Calculated properties

* bare Ta(110), O atom (in OH; bonded to H, and to 3 Ta of the surface) of reacted H2O (split into OH (on Ta) and H (on Ta)), coverage 0.81 per nm²: r²SCAN ΔSCF on r²SCAN+rVV10 geometries (remark: not checked against measurements; other products may be lower) core-level O 1s binding-energy shift (relative to O bonded to 2 H in gaseous H2O, after adding the adsorbate-free surface's work function) -2.26 eV, initial-state part of the O 1s shift (relative to O bonded to 2 H in gaseous H2O, after adding the adsorbate-free surface's work function) 2.57 eV, final-state (screening) part of the O 1s shift (relative to O bonded to 2 H in gaseous H2O, after adding the adsorbate-free surface's work function) -4.83 eV
* SiO2-on-Si3N4 structure (model no. 2), O atom (bonded to 3 Si at 1.80 to 1.86 Å; 1.8 Å from the defect's centre; 2.1 Å into the amorphous Si3N4 from the interface) at a Si dangling bond (backed by three N) (charge +1; 2.0 Å into the amorphous Si3N4 from the interface) in a stack: PBEsol ΔSCF on HSE06 geometries (remark: atoms' shifts narrowly missed their lab check; one small model of the interface; a final state kept from drawing electrons into an empty level) core-level O 1s binding-energy shift (relative to the same atom without the defect) 2.02 eV, initial-state part of the O 1s shift (relative to the same atom without the defect) 2.28 eV, final-state (screening) part of the O 1s shift (relative to the same atom without the defect) -0.26 eV
* amorphous indium gallium zinc oxide with an atomic ratio of In:Ga:Zn = 1:2:1, O atom (neighbours Ga at 1.89 Å (which has 4 O), Ga at 1.93 Å (5 O), Zn at 2.15 Å (4 O), Zn at 2.22 Å (4 O); 2.39 Å from the defect) at interstitial H (charge -1; as H on metal; nearest metals Ga at 1.6 Å, Zn at 2.1 Å, Ga at 2.7 Å, Ga at 3.1 Å and Ga at 3.2 Å): r²SCAN ΔSCF (remark: not checked against measurements; a learned potential made the glass; usually not the lowest form at this charge; includes a lasting rearrangement of the glass; without the cell's charged background, about 0.2 eV higher per unit of positive charge) core-level O 1s binding-energy shift (relative to its element's mean in the defect-free film) 0.31 eV
* BN [F-43m], nearest-neighbor O_N–C_N pair, charge 0, atom: O with 4 B at 1.59 to 1.74 Å, part of the defect: HSE06 ΔSCF on r²SCAN geometries (remark: such values missed their lab check) core-level O 1s binding-energy shift (relative to O on N's site at charge +1) -0.88 eV